r2SCAN on r2SCAN+rVV10 geometries gives reacted SiCl4 (split into Cl3Si (on Hf and O) and Cl (on Hf)) on bare monoclinic HfO2(001) (coverage 0.95 per nm²) (remark: the surface is metastable, as it has a lower form; includes a rearrangement of the slab; other products may be lower) an adsorption-induced vacuum level shift ΔE_vac (relative to the surface without adsorbate) of -0.01 eV.